Simulation summary

a-Sn₀.₅₇Zn₀.₂₄In₀.₁₁Hf₀.₀₈O₁.₇₀₅ / r2SCAN+rVV10 (remark: a learned potential made the glass) / density 6.723 g cm⁻³ / E 129 GPa / ⟨CN_cation⟩ 5.56 / average bond length 2.068 Å / formation energy per atom -1.90 eV/atom
a-As₀.₂₄Sb₀.₁₆Se₀.₆ / r2SCAN+rVV10 (remark: a learned potential made the glass) / density 4.779 g cm⁻³ / E 17.0 GPa / average atomic coordination 2.48 / average bond length 2.519 Å / formation energy per atom -0.0903 eV/atom
a-Hf₀.₅₄Sr₀.₃₂Nb₀.₁₄O₁.₇₅ / r2SCAN (remark: a learned potential made the glass) / dielectric constant κ (static) 16.8
a-Ga₀.₁₃Ge₀.₁₈Te₀.₁₆₆Se₀.₅₂₄ / a learned potential / density 4.553 g cm⁻³ / number density n 32.38 atoms/nm³ / average coordination number Z 2.735
amorphous silicon calcium oxynitride (Ca/(Si+Ca) = 0.1, N/(N+O) = 0.75) / r2SCAN+rVV10 (remark: a learned potential made the glass) / density 2.955 g cm⁻³ / E 197 GPa / ⟨CN_cation⟩ 4.24 / average bond length 1.840 Å / formation energy per atom -1.55 eV/atom
a-In₀.₅₃Ga₀.₂Zn₀.₁₈Sn₀.₀₉O₁.₄₅₅ / r2SCAN+rVV10 (remark: a learned potential made the glass) / density 6.404 g cm⁻³ / E 105 GPa / ⟨CN_cation⟩ 5.21 / average bond length 2.079 Å / formation energy per atom -1.80 eV/atom
amorphous Al<sub>2</sub>O<sub>3</sub>-HfO<sub>2</sub>-SiO<sub>2</sub>-La<sub>2</sub>O<sub>3</sub> (molar ratio 39.1:37.7:17.4:5.8) / r2SCAN with HSE06's shift (remark: a learned potential made the glass) / RI at 633 nm 1.808
amorphous Si68B23Al9 oxide / r2SCAN with HSE06's shift (remark: a learned potential made the glass) / theoretical Tauc optical gap 7.61 eV / RI at 633 nm 1.468